First-principles data

gaseous Ir(EtCp)(CO)
functional: r2SCAN-D4//ωB97X-D3(BJ)
remark: the singlet is spin-contaminated, so the true gap may be twice this; strong spin-orbit coupling is left out
singlet–triplet gap (ES − ET): 9.1 kJ/mol

second transition state in the aqueous cleavage of the Si-O bond of SiF3-OH by H3PO4, 3 further explicit waters, etchant at 1 mol/L, associative path; at this point: Si-O forms
functional: B3LYP-D4/C-PCM
interatomic distance r(Si-O) for the bond to the departing group: 1.695 Å
imag. freq. (abs. value): 50 cm-1
Si···O distance for the bond being formed: 2.847 Å
forming bond–leaving group bond angle: 77 deg

OH-modified Si(111) with one Si–OH bond at every surface Si atom, band of the O-H stretch of OH bonded to Si (9 modes per cell), 1.2 nm² cell
functional: r2SCAN+rVV10
remark: an idealized termination
average bond length for the stretching mode: 0.964 Å
Cartesian harmonic force constant k coupling the two atoms along their bond: 48.8 eV/Å²

gaseous [LiCl]2
functional: PBE0-D3(BJ)
molecular dipole moment: 0.01 D
ε_HOMO: -8.05 eV
calculated HOMO-LUMO energy gap: 7.24 eV
ZPE: 13.3 kJ/mol
S° at T = 298 K: 291 J/(mol K)
harmonic frequency of the mode with the highest IR intensity: 531 cm-1

amorphous carbon-doped silicon oxide (SiCOH) with a methyl/Si molar ratio of one third (represented by Si30C10O55H30), reaction Si-CH3 + HF → Si-F + CH4 of one molecule with one Si-CH3 bond, lowest found in a search over such bonds
functional: PBE0-D3(BJ) on r2SCAN+rVV10 geometries
remark: the same calculation in r2SCAN+rVV10 missed its lab check on reaction energies; the glass is a bond-switching model
final-state energy relative to the free reactant molecule and pristine glass (by-product in the gas phase, negative if exoergic): -1.48 eV

C at the (10-12)[1-210] symmetric tilt grain boundary of hcp Ru, one solute atom per 0.69 nm²
functional: r²SCAN
remark: this method missed its lab check
lowest segregation energy, referenced to an interstitial site in bulk Ru (negative values favour segregation): -0.82 eV

model SiOCH: methylated a-SiO2, 2.8 Si-CH3 nm⁻², 1.4 OH nm⁻², reaction O-H* + Ru(EtCp)(NC4H4) → O-Ru(EtCp)* + pyrrole (Ru(EtCp)(NC4H4) = (ethylcyclopentadienyl)(pyrrolyl)ruthenium) at a full inhibitor layer of (dimethylamino)trimethylsilane (bound by SiMe3(NMe2) + H* → SiC3H9* + C2H7N; 0.7 per nm²), 1.45 nm² cell
functional: HSE06-D3(BJ)//r2SCAN+rVV10
remark: not checked against measurements; from a constrained structure, not a true saddle; one patch of a glass that a learned potential made; the slab may have a lower form; the true top may be higher
energy of the transition state with respect to the separated reactants: 0.41 eV
ΔE‡ (from the adsorbed state): 1.16 eV
ETS(inhibited) − ETS(uninhibited), each at its best site: 0.20 eV

gas-phase reaction MgCl(OH) → MgCl + OH
functional: ωB97M-V//PBE0-D3(BJ)
remark: not checked against measurements
bond dissociation enthalpy (BDE) at 298 K: 453.9 kJ/mol
Gibbs free energy of reaction at 298 K and 1 bar: 415 kJ/mol
Gibbs free energy of reaction at 500 K and 1 bar: 388 kJ/mol
Gibbs free energy of reaction at 700 K and 1 bar: 362 kJ/mol